Calculated properties

gaseous TiF4(NMe3) | PBE0-D3(BJ) | dipole moment: 5.26 D | HOMO energy: -8.53 eV | calculated HOMO-LUMO gap: 6.33 eV | zero-point energy: 350.4 kJ/mol | standard entropy at 298 K: 430 J/(mol K) | harmonic wavenumber of the strongest infrared band: 754 cm-1
Br2 on (1×1)-H/Ru(0001), H at fcc sites, coverage 0.99 per nm², reacted: split into 2 × Br (on Ru), 1 Br-Br bond opened | r2SCAN+rVV10 (remark: not checked against measurements; other products may be lower) | reactive adsorption energy from the gas (negative if exothermic): -1.90 eV
the reaction MoHCp2* → MoH(Cp)* + (Cp)* on Mo/N-terminated β-Mo2N(001) | harmonic transition-state theory on RPBE//rev-vdW-DF2 (remark: no saddle, as the path falls straight to the products) | log10 of the forward rate constant in s⁻¹ (200 °C): 13.0 | log10 of the forward rate constant in s⁻¹ (300 °C): 13.0 | log10 of the forward rate constant in s⁻¹ (400 °C): 13.0 | log10 of the backward rate constant in s⁻¹ (300 °C, per site at unit coverages): 8.2
SiH3* adlayer on Si–Ti-terminated C54-TiSi2(131) (cell axes a < b < c), 1.11 nm² cell | rev-vdW-DF2 | work function (6.3 per nm²): 4.53 eV | mean Bader charge per adsorbate (6.3 per nm²): -0.22 e | work function (8.1 per nm²): 4.54 eV | mean Bader charge per adsorbate (8.1 per nm²): -0.17 e
exchange reaction SiH2I2(g) + SiH3N(CH3)2(g) → SiHI2N(CH3)2(g) + SiH4(g) | ωB97M-V//ωB97X-D3(BJ) (remark: not checked against measurements) | reaction enthalpy at 298 K: -29.2 kJ/mol | Gibbs energy of reaction at 100 °C and 1 bar: -20.0 kJ/mol | Gibbs energy of reaction at 200 °C and 1 bar: -17.0 kJ/mol | Gibbs energy of reaction at 300 °C and 1 bar: -13.9 kJ/mol | Gibbs energy of reaction at 400 °C and 1 bar: -10.7 kJ/mol
2L WSe2 (R-type, AbA BcB → AbA CaC sliding), at +4% biaxial strain, sites lettered from the bottom, anions in capitals | optB86b-vdW (remark: not checked against measurements) | lattice constant (fixed at the lone layer's with this strain): 3.429 Å | change in the electrostatic potential step (vacuum above minus below): 131.7 mV | switchable 2D polarization (half the magnitude of the change in the vertical dipole per area): 0.583 pC/m | 2D elastic constant C11 of one layer: 93.3 N/m | 2D elastic constant C12 of one layer: 18.0 N/m
gaseous POCl, name: chlorooxophosphorus | ωB97M-V//ωB97X-D3(BJ) (remark: not checked against measurements) | vertical ionization energy: 11.23 eV | adiabatic ionization energy: 11.04 eV | vertical electron affinity: 0.94 eV | adiabatic electron affinity: 1.28 eV | anion vertical detachment energy: 1.59 eV
bare W(110), reaction [C4H10O3P]H* + Hf(NEtMe)4 → [C4H10O3P]Hf(NEtMe)3* + HNEtMe (Hf(NEtMe)4 = tetrakis(ethylmethylamido)hafnium) at a full inhibitor layer of butylphosphonic acid (bound by BuPO3H2 → PC4H10O3* + ½ H2; 5.4 per nm²), less one molecule per cell,, 1.48 nm² cell, gas at 10 Pa | transition-state theory on r2SCAN+rVV10 (remark: not checked against measurements; a chelated product may be lower; a higher saddle may lie on the way; a product has no bond to the surface, and might desorb; an unconfirmed saddle; the reference layer relaxed to a lower form; with estimated vibrations) | log10 of the reverse rate constant in s⁻¹ (250 °C): 11.9
LuNiB4 (Pbam, orthorhombic), r2SCAN structure, axes c < a < b | DFT-PBEsol | product ρλ of resistivity and mean free path (constant mean free path, along a): 18.4 ×10⁻¹⁶ Ω m² | product ρλ of resistivity and mean free path (constant mean free path, along b): 31.3 ×10⁻¹⁶ Ω m² | product ρλ of resistivity and mean free path (constant mean free path, along c): 10.9 ×10⁻¹⁶ Ω m² | product ρλ of resistivity and mean free path (constant mean free path, from the conductivity's mean over directions): 16.8 ×10⁻¹⁶ Ω m²
gas-phase ion-pair formation e⁻ + IrCp(CO)(NH3) → IrCp(CO)⁻ + NH3⁺ + e⁻ | PBE0-D3(BJ)//ωB97X-D3(BJ) (remark: not checked against measurements) | thermochemical threshold energy at 0 K: 9.99 eV
CH3CCH adsorbed on Ni(111) | detailed balance with unit sticking on optB88-vdW//rev-vdW-DF2 (remark: the same calculation in rev-vdW-DF2 missed its lab check on binding energies) | log10 of the desorption rate constant in s⁻¹ (200 °C): -9.5 | log10 of the desorption rate constant in s⁻¹ (300 °C): -4.9 | log10 of the desorption rate constant in s⁻¹ (400 °C): -1.6
gaseous ScF2, name: scandium difluoride | binary-encounter-Bethe (BEB) theory on Hartree-Fock orbitals with an ωB97M-V threshold (remark: not checked against measurements; Hartree-Fock's electronic state may differ from DFT's) | electron-impact ionization rate coefficient (Maxwellian electrons, kT = 2 eV): 5.7e-16 m³/s | electron-impact ionization rate coefficient (Maxwellian electrons, kT = 3 eV): 2.5e-15 m³/s | electron-impact ionization rate coefficient (Maxwellian electrons, kT = 5 eV): 1e-14 m³/s | electron-impact ionization rate coefficient (Maxwellian electrons, kT = 10 eV): 4e-14 m³/s
NiAs-type CuSn, (10-11) top surface, current in that plane and perpendicular to [-12-10], single crystal with fully diffuse surfaces | r2SCAN + a Boltzmann size-effect model (remark: not checked against measurements; its bulk resistivity comes from a calculation that missed its lab check) | square-wire resistivity at 295 K (5 nm wide): 27.2 μΩ cm | square-wire resistivity at 295 K (10 nm wide): 16.6 μΩ cm | square-wire resistivity at 295 K (20 nm wide): 11.3 μΩ cm
hydroxylated α-Al2O3(0001), with 15.3 bridging OH per nm², band of the bend of OH bonded to two Al (mixed with the bend of OH bonded to two Al and Hf; the lower in wavenumber of 2 such; one mode per cell) at the reacting site after the step O-H* + HfCl4 → O-HfCl3* + HCl, 1.4 nm² cell | rev-vdW-DF2 (remark: such values missed their lab check in r2SCAN+rVV10; the product may have lower forms) | harmonic wavenumber: 828 cm-1
the 180° domain wall on (100) in tetragonal PbTiO3, with a and b clamped to SrTiO3 | HSE06 on r2SCAN+rVV10 geometries (remark: not checked against measurements) | calculated band gap (of a single domain, on the supercell's k-mesh): 2.9 eV | calculated band gap (with the walls, on the supercell's k-mesh): 3.0 eV | valence band edge relative to a single domain's: -0.05 eV | conduction band edge relative to a single domain's: 0.02 eV
N–Rb pair (neutral atoms, isolated), lowest electronic state found, relative to the separate atoms | scalar-relativistic PBE0 (remark: not checked against measurements) | interaction energy (0.15 Å apart): 8685.2 eV | interaction energy (0.2 Å apart): 5033.2 eV | interaction energy (0.25 Å apart): 3257.8 eV | interaction energy (0.3 Å apart): 2184.5 eV | interaction energy (0.35 Å apart): 1496.2 eV | interaction energy (0.4 Å apart): 1053.9 eV
bulk GaAs (F-43m) in which 3.7% of the arsenic sites are occupied by germanium (impurity density 8.1×10²⁰ cm⁻³), periodic array of neutral dopants, at the undoped r2SCAN lattice, no spin-orbit coupling | TASK on r2SCAN geometries (remark: the same calculation in HSE06 missed its lab check) | calculated change in the band gap on doping (between the host-like band edges): -0.100 eV
Ge on In's site with added H near the interface of amorphous HfO2 on amorphous In3GaZn2O8, 3.3 Å into the amorphous In3GaZn2O8 from interface 1 | hybrid DFT (HSE06) (remark: one site in one model; its depth differs with its charge; not checked against measurements) | binding energy (positive if bound) relative to interstitial H 6.3 Å into the amorphous In3GaZn2O8 (Fermi level at the VBM of amorphous In3GaZn2O8): -0.34 eV | binding energy (positive if bound) relative to interstitial H 6.3 Å into the amorphous In3GaZn2O8 (Fermi level at mid-gap of amorphous In3GaZn2O8): -0.34 eV | binding energy (positive if bound) relative to interstitial H 6.3 Å into the amorphous In3GaZn2O8 (Fermi level at the CBM of amorphous In3GaZn2O8): -0.34 eV
3C-SiC (F-43m), interstitial Si, 3C polytype, charge +1, spin 1/2, about Cs symmetry, nucleus: Si with 3 C at 1.75 to 1.95 Å and 4 Si at 2.14 to 2.48 Å, part of the defect and with the most spin | hybrid DFT (HSE06) (remark: this charge is never the stable one; the state is in doubt; the isotropic part lacks core polarization) | principal ²⁹Si hyperfine value (smallest in size): -534 MHz | principal ²⁹Si hyperfine value (middle in size): -534 MHz | principal ²⁹Si hyperfine value (largest in size): -678 MHz
the gas-phase dissociative ionization e⁻ + Si(NMe2)2(OH) → Si(NMe2)2⁺ + OH + 2 e⁻ | B2GP-PLYP-D3(BJ)//ωB97X-D3(BJ) (remark: not checked against measurements) | thermochemical threshold energy at 0 K: 10.83 eV
Ta2Be (I4/mcm, tetragonal) | r2SCAN + spin-orbit coupling (remark: not checked against measurements) | product ρλ of resistivity and mean free path (constant mean free path, along a): 14.2 ×10⁻¹⁶ Ω m² | product ρλ of resistivity and mean free path (constant mean free path, along c): 9.55 ×10⁻¹⁶ Ω m² | product ρλ of resistivity and mean free path (constant mean free path, averaged over directions): 12.2 ×10⁻¹⁶ Ω m²
InGaZnO4 (R3m) with Ti on 11.1% of the Zn sites (1.4×10²¹ cm⁻³), crystal with Ga and Zn in separate layers, periodic array of neutral dopants, at the undoped r2SCAN lattice, no spin-orbit coupling | TASK on r2SCAN geometries (remark: not checked against measurements) | dopant scattering potential for electrons (rms matrix element times cell volume, between states 0.73 Å⁻¹ apart and 1.51 eV from the band edge): 21 eV Å³
N_O in amorphous In-Ga-Zn-O (In:Ga:Zn = 3:1:1), at an O site originally bonded to In at 2.06 Å, In at 2.06 Å, In at 2.17 Å | DFT (r2SCAN) (remark: a learned potential made the glass; not checked against measurements, and a related check on crystals missed; one site in one model) | transition level above valence band (+1/-1): 0.86 eV
t-phase Hf0.5Zr0.5O2 (P42/nmc) with 12.5% Fe (cation-site basis) and 3.12% compensating O vacancies (O-site basis), stress-free, one quasi-random Hf14Zr14Fe4O62 cell | r2SCAN+rVV10 (remark: not checked against measurements; the tetragonal cell is distorted, and is tetragonal only on average) | shortest edge of the pseudocubic cell: 5.054 Å | middle edge of the pseudocubic cell: 5.079 Å | longest edge of the pseudocubic cell: 5.142 Å